Calculated properties

DFT-r2SCAN predicts that silver replacing rhodium (site 1 of 2) in RhNb [Pmma, #51] (1/12 substitution) has an a-axis length of 13.73 Å, a lattice parameter b of 2.837 Å, a unit-cell edge length c of 4.851 Å, an average distance from the dopant site to its 12 nearest neighbors of 2.833 Å and a relative change in mean atomic volume of 0.672 %.
SevenNet-0 (machine-learned potential) predicts that Hg₃BeS₄ [P-43m, #215] has a V/N of 23.1 Å^3/atom.
DFT-PBEsol predicts that the WTi (010) surface [Cmme, #67] (4.5 Å thick) has an electron work function of 4.66 eV.
DFT (LDA) gives I substituting for Se (site 2 of 5) in Ti2Sn3Se10 [P-1] (1 in 20) (remark: doubtful: it includes the strain energy of another functional's geometry) an energy of substitution of -0.67 eV.